crystal  theory  oxygen surface coverage [ML]
O/Pt(1 ML)/Ru(0001) (10 L O2 dosed at 450 K)  kinetic Monte Carlo on the mean of r²SCAN and BEEF-vdW  0.00
O_ads on W(110) (O2 dose 4.6 L, dosing temperature 300 K)  kinetic Monte Carlo on BEEF-vdW (VASP, hop ceiling: 0.2, runs: 64)  0.63
O/Pt(1 ML)/Ir(111) (3 L O2 dosed at 350 K)  kinetic Monte Carlo on r²SCAN (VASP)  0.00
O_ads on Nb(110) (O2 dose 1000 L, dosing temperature 250 K)  kinetic Monte Carlo on r²SCAN (VASP)  1
oxygen adsorbed on +2%-strained Ru(0001) after dosing 300 L O2 at 600 K  kinetic Monte Carlo on the mean of r²SCAN and BEEF-vdW  0.80